Computed values

ZnCdC2N4 (P-3m1), 3 + 3 superlattice / DFT (PBEsol) / Debye temperature from elastic wave velocities: 341.6 K
barium antimonide (BaSb2) (P21/m) / MS-PBEl / near-Fermi-level density of states (DOS, window half-width ≈ 0.4 eV): 0.198 states/eV per atom
intermetallic ZrGaSn2 (I4/mmm) / DFT (PBEsol) / cell volume per atom: 21.1 A^3/atom
InSn (P-3m1), 2 + 2 superlattice / vdW-DF3-opt1 / theoretical bandgap: 0.00 eV; vs measured: InSn (phase not stated): band gap 0 eV (a metal, no gap)
intermetallic AgIn2 (P63/mmc) / r2SCAN+SOC / near-Fermi-level density of states (DOS, window half-width ≈ 0.4 eV): 0.334 states/eV per atom
Hf2WAl2Ga (C2/m) / DFT-LDA (remark: doubtful: it includes the strain energy of another functional's geometry) / formation energy: -0.34 eV/atom
NiTe, sheet, two layers, parallel, Te over a deeper Te / HSE06+D3(BJ) / near-Fermi-level density of states (DOS, window half-width ≈ 0.2 eV): 0.538 states/eV per atom
intermetallic Ni5CuIn2 (R-3m) / DFT (r2SCAN) / near-Fermi-level density of states (DOS, window half-width ≈ 0.4 eV): 0.763 states/eV per atom
3R-copper gallium oxide / DFT (PBEsol) / formation energy: -1.41 eV/atom
Ta2AsP (Pmm2), 4 + 4 superlattice / DFT (r2SCAN) / average distance between As and its 6 nearest neighbours: 2.600 Å
C15 lanthanum dialuminide / WC / near-Fermi-level density of states (DOS, window half-width ≈ 0.4 eV): 0.607 states/eV per atom
Zr2Cu2AgNaS6 (Amm2), 1 + 1 superlattice / DFT (PBEsol) / cell volume per atom: 18.2 A^3/atom
HfCo2SiGe (I4mm), 3 + 3 superlattice / PBEsol+DMFT / largest paramagnetic-state d-shell local moment at long times: 0.160 Bohr magnetons / largest instantaneous d-shell magnetic moment: 1.381 Bohr magnetons / quasiparticle mass enhancement: 1.276
CrInFBrCl (Pmm2), 2 + 2 superlattice / hybrid DFT (HSE06) / maximum atom-resolved spin moment: 3.704 Bohr magnetons
LiMgYAg (Pmm2), 4 + 4 superlattice / DFT (r2SCAN) / theoretical bandgap: 0.00 eV
MgCd2Al (Cmcm) / DFT (PBEsol) (remark: doubtful: differences from other cells or methods may come from unequal k-meshes, smearings or other settings) / mean NN distance: 2.925 Å / a-axis lattice constant: 3.071 Å / unit-cell parameter b: 11.46 Å / length of lattice vector c: 9.098 Å / average distance between Al and its 11 nearest neighbours: 2.972 Å
intermetallic WIr4 (I4/m) / DFT (r2SCAN) / formation energy: -0.19 eV/atom
BaCdBiH (P4/nmm) / PET-OMAD-S (machine-learned potential) / formation energy: -0.53 eV/atom
Cd2Zn2S2SeTe (P-4), 2 + 2 superlattice / DFT (PBEsol) / photon energy at which the absorption coefficient reaches 10 μm⁻¹: 2.352 eV / reflectance at 589 nm: 26.84 % / n(589 nm): 3.110 / optical constant k at λ = 589 nm: 0.335 / n(193 nm): 1.928 / optical constant k at λ = 193 nm: 2.091
nickel tin antimonide (Ni6SnSb) (P-3m1), 2 + 2 superlattice / PET-OMat-S (machine-learned potential) / K0: 168 GPa
cadmium zinc bismuth antimonide (CdZn2BiSb) (P3m1), 1 + 1 superlattice / SevenNet-0 (machine-learned potential) / formation energy: 0.04 eV/atom
intermetallic ScPtPdCd (I-4m2) / vdW-DF-cx / near-Fermi-level density of states (DOS, window half-width ≈ 0.4 eV): 0.499 states/eV per atom
HfSSe, sheet, two layers, parallel, Se over Hf / PET-OMat-S+D3(BJ) (machine-learned potential) / bilayer binding energy: 0.353 J m-2
SrCaGe2O6 (P4/mmm), 1 + 1 superlattice / HISS / theoretical bandgap: 3.75 eV